First-principles data

| crystal | symmetry | experiment | theory | formation energy [eV per atom] |
|---|---|---|---|---|
| K2Ni2O3 | I4/mmm | - | r²SCAN | -1.05 |
| YbEuAs | I4/mmm | - | r²SCAN | -1.18 |
| CaTiN2 | P2/c | - | r²SCAN | -1.61 |
| BiRhCa | Pnma | - | r²SCAN | -0.65 |
| ThOF₂ (thorium oxydifluoride) | Pm | ThOF2 (phase not stated): formation enthalpy = -401 kcal/mol (298 K) | r²SCAN | -4.28 |
| NeBe₃AlF₉ | R32 | - | r²SCAN | -3.34 |
| Au₅Rb₇O₂ | Immm | - | PBE | -0.60 |
| BaNa₂F₄ | Pnma | - | r²SCAN | -3.40 |